Compound; Case; Theory; Remark; ⁷¹Ga quadrupole coupling constant (C_Q) [MHz]; Asymmetry parameter η of the electric field gradient tensor
amorphous InGaZnO4 quenched at 270 K/ps; "Ga atom (bonded to 4 O; 3.48 Å from the defect) at interstitial H (charge +1; as a hydroxyl; nearest metals Ga at 2.3 Å, Zn at 2.5 Å, Zn at 2.7 Å, In at 2.8 Å and In at 3.5 Å)"; r2SCAN meta-GGA; "such values missed their lab check; a learned potential made the glass; includes a lasting rearrangement of the glass"; -16.3; 0.52